DFT results

MnRu15ZnGe15 (space group R3), (10-11) surface by DFT (r2SCAN) → surface energy 1.72 J/m2
(100)-oriented MgLaNaTeO6 surface (space group Pc, no. 7) by DFT (r2SCAN) → surface energy 1.37 J/m2
(021)-oriented InCuIr2Hf3Sb2 surface (space group Imm2, no. 44) by DFT (PBEsol) (remark: may be polar) → surface energy 1.93 J/m2
PrCoGe2 (space group Cmcm), (010) surface by DFT (r2SCAN) → surface energy 1.27 J/m2
(001)-oriented Cd2Ag2P3S9 surface (space group C2/m, no. 12) by DFT (r2SCAN) → surface energy 0.04 J/m2
(21-31)-oriented Mo2ScN3 surface (space group R32, no. 155) by DFT (r2SCAN) → surface energy 2.73 J/m2
Cs3PS4 (space group Pnma), (010) surface by DFT (r2SCAN) → surface energy 0.19 J/m2
(001)-oriented Al2Ga2MgO7 surface (space group P21/m, no. 11) by DFT (r2SCAN) → surface energy 1.27 J/m2